When gaseous GaMe2(PH3) (name: dimethyl(phosphine)gallium) is calculated with ωB97M-V//ωB97X-D3(BJ), the Ga-centred 4p character of the orbital holding the additional electron in the fragmented anion is 33 %, the Ga-centred 4s character of the orbital holding the additional electron in the fragmented anion is 30 %, the C-centred 2p character of the orbital holding the additional electron in the fragmented anion is 16 %, the H-centred 1s character of the orbital holding the additional electron in the fragmented anion is 6 %, the C-centred 2s character of the orbital holding the additional electron in the fragmented anion is 4 % and the contribution from outside the free atoms' occupied shells to the added electron's orbital in the fragmented anion is 8 %.